compound & case & method & remark & k_B T² d ln k_des/dT for the gaseous product at 250 °C [eV] & log10[k_des(product) (s⁻¹)] at 250 °C \\
\hline
amorphous HfO2 with 6.7 OH per nm² & reaction C4H10O3P* + H2O → BuPO3H2 + OH* at a full inhibitor layer of butylphosphonic acid (bound by BuPO3H2 + OH* → PC4H10O3* + H2O; 3.3 per nm²), 1.19 nm² cell, gas at 10 Pa & transition-state theory on rev-vdW-DF2//r²SCAN+rVV10 & r2SCAN+rVV10 missed its lab check on layers' densities and losses; one patch of a glass that a learned potential made & 1.92 & 2.9 \\
amorphous Al2O3 with 7.2 OH per nm² & reaction C3H9OSi* + H2O → C3H10OSi + OH* at a full inhibitor layer of (dimethylamino)trimethylsilane (bound by SiMe3(NMe2) + H* → SiC3H9* + C2H7N; 2.7 per nm²), 1.11 nm² cell, gas at 10 Pa & transition-state theory on HSE06-D3(BJ)//r²SCAN+rVV10 & r2SCAN+rVV10 missed its lab check on layers' densities and losses; one patch of a glass that a learned potential made; other bonds change too; the slab has a lower form & 0.80 & 10.5 \\
methylated amorphous SiO2 (a model of SiOCH), with 2.8 Si-CH3 and 1.4 OH per nm² & reaction OH* + aniline → NHPh* + H2O, 1.45 nm² cell, gas at 10 Pa & transition-state theory on HSE06-D3(BJ)//r²SCAN+rVV10 & not checked against measurements; one patch of a glass that a learned potential made; the slab may have a lower form; with estimated vibrations & 0.38 & 12.9 \\
(0001) surface of β-Si3N4 with 6.0 OH and 6.0 NH groups per square nanometre & reaction [C4H12NSi]* + Ru(tmm)(CO)3 → [C4H12NSi]Ru(tmm)(CO)2* + CO (Ru(tmm)(CO)3 = tricarbonyl(trimethylenemethane)ruthenium) at a full inhibitor layer of bis(dimethylamino)dimethylsilane (bound by SiMe2(NMe2)2 + H* → SiC4H12N* + C2H7N; 2.0 per nm²), 1.50 nm² surface unit cell, gas-phase pressure of 10 Pa & transition-state theory on optB88-vdW//r²SCAN+rVV10 & not checked against measurements; the slab has a lower form; with estimated vibrations & 0.18 & 12.4 \\
W native oxide, modeled as a-WO3 with 4.1 OH/nm² & reaction O-H* + Si(nPr)(OMe)3 → O-Si(nPr)(OMe)2* + MeOH (Si(nPr)(OMe)3 = trimethoxy(propyl)silane), 1.46 nm² surface unit cell, gas-phase pressure of 10 Pa & transition-state theory on optB88-vdW//r²SCAN+rVV10 & not checked against measurements; an upper limit; one patch of a glass that a learned potential made & 0.82 & 9.6 \\
non-crystalline TiO2 with 4.1 surface OH groups per square nanometer & reaction O-H* + HfCp2Cl2 → O-Hf(C5H5)2Cl* + HCl (HfCp2Cl2 = dichlorobis(cyclopentadienyl)hafnium), 1.46 nm² surface unit cell, gas-phase pressure of 10 Pa & transition-state theory on ωB97M-V//r²SCAN+rVV10 & not checked against measurements; one patch of a glass that a learned potential made & 0.53 & 10.2 \\
amorphous Si2N2O with surface coverages of 1.7 nm⁻² for NH2, 3.4 nm⁻² for OH and 3.4 nm⁻² for NH & reaction N-H* + BCl3 → N-BCl2* + HCl, 1.18 nm² surface unit cell, gas-phase pressure of 10 Pa & transition-state theory on rev-vdW-DF2//r²SCAN+rVV10 & not checked against measurements; its edge-sharing tetrahedra may be unusually reactive; one patch of a glass that a learned potential made; the adsorbed by-product has given its proton to another atom; the slab has a lower form; with estimated vibrations & 0.47 & 11.5 \\
TiN(111), with a full layer of O in the places of the next N, and H on one O in three & reaction Ru(tmm)(CO)3 → Ru(tmm)(CO)2* + CO (Ru(tmm)(CO)3 = tricarbonyl(trimethylenemethane)ruthenium), 0.93 nm² cell, gas at 10 Pa & transition-state theory on optB88-vdW//r²SCAN+rVV10 & not checked against measurements; with estimated vibrations & 0.27 & 11.2 \\